First-principles data

## Tl₂SrAsP [P1, triclinic]
LDA results
calculated E_gap: 0.00 eV